With MACE-MPA-0 (machine-learned potential), we obtain for La4Al3FeC4N4 [I-42m] a volume of 13 Å³/atom.
With GGA-PBEsol, we obtain for the (110) facet of Ba2Ti3Se8 [C2/m] (19.8 Å film) an ionization potential of 4.4 eV.
Calculations on S at the O position (S_O) in rutile-type ruthenium dioxide (1 in 16) with r²SCAN yield a density of states within about 0.4 eV of the Fermi level of 0.577 states/eV per atom.
Calculations on a neutral H interstitial defect (H_i) in Rb2NaScBr6 [I4/m] (30-atom cell) with HSE yield a calculated widest gap near the Fermi level of 3.719 eV, a calculated gap between filled and empty levels of 3.719 eV, a net spin moment of the cell of 1 μB and a largest spin moment on one atom of 0.753 μB.
With r²SCAN, we obtain for TaNi [P4/nmm] an elastic constant C33 of 341.9 GPa, an elastic constant C44 of 107.5 GPa, a Poisson's ratio (Hill average) of 0.329, a longitudinal speed of sound in a polycrystal of 4.966 km/s, a transverse speed of sound in a polycrystal of 2.507 km/s and an elastic Debye temperature of 345.2 K.
Calculations on RbLiTeCl6 [P312] with HSE12s yield a calculated band gap of 3.9 eV.
With r²SCAN+SOC, we obtain for BaAgZn2 [R3m] a density of states within about 0.4 eV of the Fermi level of 0.560 states/eV per atom.
Calculations on the (010) facet of Sc6As2S [C2/m] (7.4 Å film) with GGA-PBEsol yield a work function of 3.3 eV.